Calculated properties

Formula	Symmetry	System	Method	Remark	Result
wurtzite ZnO doped with Ga (12.5% of cation sites), charge-compensated by cation vacancies (6.25% of cation sites)	-	zero stress, single Zn39Ga6O48 SQS, homogeneous polarization switching via the nonpolar h-BN-like phase	DFT-LDA	the same calculation in r2SCAN+rVV10 missed its lab check; real films switch at far lower fields	ideal coercive field from the steepest point of the switching energy profile, forward 14.1 MV/cm; theoretical intrinsic coercivity from the steepest slope of the polarization-reversal path, backward 12.0 MV/cm
gas-phase reaction NbCl5(PH3) → NbCl5 + PH3	-	-	a collision-limit estimate on r²SCAN-D4//PBE0-D3(BJ)	not checked against measurements	common logarithm of an upper bound on the high-pressure-limit rate constant in s⁻¹ at 200 °C 11.4; common logarithm of an upper bound on the high-pressure-limit rate constant in s⁻¹ at 300 °C 12.4
amorphous In-Zn oxide (In:Zn = 1:5)	-	Zn atom (bonded to 4 O; 2.39 Å from the defect) at an O vacancy (charge +2; the missing O was bonded to 4 Zn; nearest metals Zn at 1.7 Å, Zn at 2.4 Å, Zn at 2.7 Å, Zn at 2.9 Å and In at 3.1 Å)	r2SCAN meta-GGA	such values missed their lab check; a learned potential made the glass; includes a lasting rearrangement of the glass	⁶⁷Zn NMR quadrupolar coupling parameter C_Q 18.8 MHz; asymmetry parameter η of the electric field gradient tensor 0.77
4H-carborundum	-	B_Si-C_Si pair, 4H host, defect of charge +1 at the Si site having 4 C atoms between 1.88 and 1.89 Å away	r2SCAN meta-GGA	such values missed their lab check; the frozen core may make Si's shifts 10 to 20% too large	initial-state Si 2p core-level binding-energy shift relative to the perfect crystal (single atom 2.5 Å from the defect center, lower value of the 2 inequivalent sites at that distance) 0.36 eV; initial-state Si 2p core-level binding energy shift relative to the pristine crystal for an atom 2.5 Å from the defect center (higher value of 2 inequivalent site types at that distance) 0.42 eV; Si 2p ΔBE (initial state, defective minus perfect crystal, 2-atom average at 2.8 Å from the defect center) 0.59 eV; initial-state Si 2p core-level binding-energy shift relative to the perfect crystal (single atom 3.8 Å from the defect center, lower value of the 2 inequivalent sites at that distance) 0.36 eV; initial-state Si 2p core-level binding energy shift relative to the pristine crystal for an atom 3.8 Å from the defect center (higher value of 2 inequivalent site types at that distance) 0.42 eV; Si 2p ΔBE (initial state, defective minus perfect crystal, 2-atom average at 4.1 Å from the defect center) 0.33 eV
amorphous As2Se3	-	reaction Se-Se + H2O → Se-OH + H-Se of one molecule with one Se-Se bond, at one 2.37 Å bond picked as typical, with the attacked Se bonded to 1 Se and 1 As, and the leaving Se to 1 Se and 1 As at an angle of 101° to the bond	transition-state theory on r²SCAN+rVV10	not checked against measurements; a learned potential made the glass; no tunnelling or back reaction	log10 of the pre-exponential factor in s⁻¹ at 900 °C, including the zero-point contribution 12.6
pristine wurtzite ZnO(10-10)	-	etch step *OH + *OH → *O + H2O(g) (H2O forming from OH and a neighbouring OH; once the site has reacted with 2 HF), supercell cross-section 1.34 nm²	rev-vdW-DF2//r²SCAN+rVV10	not checked against measurements; a better way to the gas may need less; includes a rearrangement after desorption	desorption energy E_des of the volatile product 1.60 eV
gas-phase reaction of Rh(CH2CHCH2)(CO) with N2H4 giving the oxidative-addition product Rh(CH2CHCH2)(NH2)2(CO)	-	-	r²SCAN-D4//ωB97X-D3(BJ)	the same calculation in ωB97M-V missed its lab check on transition metals' reaction enthalpies; a species has a lower, rearranged form	enthalpy of reaction at 298 K -146.6 kJ/mol
zinc blende gallium(III) arsenide	F-43m, #216	Si_Ga-Va_Ga pair, charge -1, spin 1/2, about C1 symmetry, nucleus: Si with 4 As at 2.35 to 2.41 Å, part of the defect, 4.67 Å from the atom with the most spin	PBEsol on HSE06 geometries	-	spin density integrated over the atom's Voronoi cell 0.001 electrons
polar orthorhombic (Pca21) HfO2 with Sc on 6.25% of the cation sites and W on 3.12% of the cation sites	-	stress-free, one quasi-random Hf29Sc2WO64 cell, uniform polarization reversal through the tetragonal structure	r2SCAN meta-GGA	the same calculation in r2SCAN+rVV10 missed its lab check; real films switch at far lower fields	ideal coercive field from the steepest point of the switching energy profile, forward 17.2 MV/cm; theoretical intrinsic coercivity from the steepest slope of the polarization-reversal path, backward 16.3 MV/cm
(110)-oriented Si slab with one Si-H bond per top atom, to which 2.4 HCl per nm² is then added	-	recoil ejection of SiHCl2 from the surface, kick along the outward normal to the group SiHCl2 as a whole, which has 1 Si-Si bond to the surface and whose Si lies 1.19 Å below the highest atom, 1.25 nm² cell at 0 K, one trajectory after a recoil of 6.352 eV, the departing fragment being the kicked atoms with any ligands that hung on them, less any that have broken away	r²SCAN molecular dynamics	-	maximum force holding the departing fragment back 2.16 eV/Å; Δz of the departing fragment at the maximum restoring force 0.97 Å
hafnon (hafnium orthosilicate)	-	Ni_Hf defect, total magnetic moment 2 μB for q = -2 and 1 μB for q = -3	HSE06 hybrid DFT	such values missed their lab check	Franck–Condon energy EFC in final charge state -2, from the ground-state geometry of initial charge state -3 1.05 eV; Huang–Rhys factor S for relaxation in charge state -2 from the geometry of charge state -3 24; effective phonon energy ħΩ in charge state -2, along the -2/-3 configuration coordinate 36 meV; Franck–Condon energy EFC in final charge state -3, from the ground-state geometry of initial charge state -2 1.15 eV; Huang–Rhys factor S for relaxation in charge state -3 from the geometry of charge state -2 35; effective phonon energy ħΩ in charge state -3, along the -2/-3 configuration coordinate 27 meV
gaseous V(NtBu)I3	-	name: (tert-butylimido)triiodovanadium	ωB97X-D3(BJ)	-	R_V–N 1.567 Å; central atom–ligand distance d(V–I) 2.484 Å; θ_I-V-I 114 deg; θ_I-V-N 105 deg
amorphous In-Zn oxide (In:Zn = 1:2)	-	O atom (bonded to 2 In and 2 Zn at 1.98 to 2.22 Å), defect-free, quenched sample 6	HSE06 on r²SCAN geometries	such values missed their lab check; a learned potential made the glass; the sign means little, as η is near 1	¹⁷O QCC (C_Q) -2.89 MHz
F interstitial at the (101) twin boundary of MnP-type NiSi	-	solute coverage 0.99 atoms/nm²	PBEsol + Landauer transport	the same calculation in r2SCAN missed its lab check on pure metals' clean boundaries; a lower structure may exist; may not be converged	solute-induced increase in specific grain boundary resistance 0.27 fΩ m²
oxygen-assisted abstraction Ir(CH2CHCH2)(CO)3* + O* → Ir(CH2CCH2)(CO)3* + OH* on Ir(111) precovered with 7.4 O per nm²	-	cell cross-section 1.61 nm^2	harmonic transition-state theory on RPBE//rev-vdW-DF2	a ligand is bound by another atom than usual; an adsorbed state may be short-lived; the barrier may be far too high, as the path may not begin at the reactant's lowest pose; may be too fast, as any rise to the separated fragments isn't counted	log10 of the forward rate constant in site⁻¹ s⁻¹ at 200 °C and unit coverages -2.2; log10 of the forward rate constant in site⁻¹ s⁻¹ at 300 °C and unit coverages 0.6; log10 of the forward rate constant in site⁻¹ s⁻¹ at 400 °C and unit coverages 2.6
amorphous In-Zn oxide (In:Zn = 1:1)	-	O atom (bonded to 2 In and 2 Zn; 3.29 Å from the defect) at interstitial H (charge -1; as H on metal; nearest metals Zn at 1.6 Å, Zn at 1.7 Å, In at 3.3 Å, Zn at 3.5 Å and In at 3.6 Å)	r2SCAN meta-GGA	not checked against measurements; a learned potential made the glass; usually not the lowest form at this charge; without the cell's charged background, about 0.2 eV higher per unit of positive charge; with the core hole its sign may differ	initial-state O 1s binding energy relative to the average for oxygen in the defect-free film 0.46 eV; ΔEB(O 1s, initial state) with respect to the same site in the defect-free cell 0.23 eV
wurtzite aluminium nitride	P6_3mc, #186	Hf_Al-Zn_Al pair, charge -1, spin 1/2, about Cs symmetry, nucleus: Hf with 5 N at 2.04 to 2.90 Å, part of the defect and with the most spin	DD-PBE0 on HSE06 geometries	-	spin density integrated over the atom's Voronoi cell 0.324 electrons
amorphous Ga-Zn mixed oxide with a molar Ga-to-Zn ratio of 5:1	-	Ga atom (neighbours O at 1.83, 1.94, 1.94, 1.95 and 2.07 Å; nearest metal Ga at 3.16 Å; 5.96 Å from the defect) at an O vacancy holding one H (charge 0; as H on metal; the missing O was bonded to 3 Ga; nearest metals Ga at 1.5 Å, Ga at 2.9 Å, Ga at 3.1 Å, Ga at 3.2 Å and Ga at 3.3 Å)	r2SCAN meta-GGA	not checked against measurements; a learned potential made the glass; this method's Ga and In couplings were 30 to 70% too small in two measured radicals; the isotropic part lacks core polarization; this form is never the stable one in HSE06	⁶⁹Ga Fermi-contact hyperfine constant 79.0 MHz; principal value of A(⁶⁹Ga) with the smallest magnitude 75.5 MHz; principal ⁶⁹Ga HFCC (middle in magnitude) 75.7 MHz; ⁶⁹Ga hyperfine principal value (largest in magnitude) 85.8 MHz
bare (111)-oriented palladium surface	-	surface Pd atom (bonded to 9 Pd, and to O of the adsorbate; level with the adsorbate-free surface's top heavy atom; one of 3 alike) beside reacted H2O2 (split into 2 × OH (on Pd)), at a coverage of 0.95/nm²	r²SCAN ΔSCF on r²SCAN+rVV10 geometries	other products may be lower	Pd 3d5/2 binding energy (referenced to the Fermi level, calibrated to one measured line) 335.31 eV; Pd 3d5/2 core-level shift with respect to the substrate line 0.22 eV; initial-state contribution to the substrate-referenced palladium 3d5/2 binding-energy shift 0.21 eV; relaxation contribution to the Pd 3d5/2 chemical shift with respect to the substrate peak 0.01 eV
single Cs atom on unsupported 1H-phase MoSe2 monolayer with a Mo vacancy and three of the Se atoms bonded to it also missing, cut from the upper face	-	-	rev-vdW-DF2 on r²SCAN+rVV10 geometries	the same calculation in r2SCAN+rVV10 missed its lab check	depth of the deepest binding site below the free-atom energy (positive if bound) 2.67 eV; saddle-point energy for permeation relative to the free atom 1.34 eV; energy of the lowest-energy site referenced to the adatom on the pristine sheet -1.20 eV; transition-state energy of through-layer migration, adatom on the pristine layer as reference 2.81 eV
formation of neutral [Sn(CH2N5)(OH)(H2O)2] and H⁺ from the [Sn(CH3N5)(OH)(H2O)2]⁺ cation in water	-	ligand, in any protonation state: 5-aminotetrazolate	ωB97M-V/C-PCM//B3LYP-D4 with no outer waters and a literature proton hydration energy	the same calculation in ωB97M-V/SMD missed its lab check	pKa value at 25 °C 2.7
monoclinic HfO2	P21/c	Nb on Hf's site next to a vacancy of O, charge -1, spin 1, on the O site with 4 Hf at a mean 2.20 Å, about C1 symmetry, nucleus: Hf with 6 O at 2.00 to 2.27 Å, 3.28 Å from the atom with the most spin	r²SCAN on HSE06 geometries	-	spin density integrated over the atom's Voronoi cell -0.005 electrons
wurtzite AlN with Mg on 16.7% of the cation sites and Si on 16.7% of the cation sites	-	(0001) film at +1% biaxial strain, one quasi-random Al32Mg8Si8N48 cell, uniform polarization reversal through the layered hexagonal structure	DFT (PBEsol)	not checked against measurements	barrier height for polarization switching 327.4 meV per formula unit; energy offset of the reversed-polarization state from the starting state, without dopant migration 0.8 meV per formula unit; Ps along c (ΔP/2) 128.5 μC cm⁻²
amorphous In-Ga-Zn-O (In:Ga:Zn = 2:3:1)	-	Ga atom (bonded to 5 O; 3.09 Å from the defect) at an O vacancy (charge +2; the missing O was bonded to 2 In and 1 Ga; nearest metals In at 2.1 Å, In at 2.4 Å, Ga at 2.8 Å, Ga at 3.1 Å and Zn at 3.3 Å)	r2SCAN meta-GGA	such values missed their lab check; a learned potential made the glass; includes a lasting rearrangement of the glass	C_Q(⁷¹Ga) 9.9 MHz; asymmetry parameter η of the electric field gradient tensor 0.65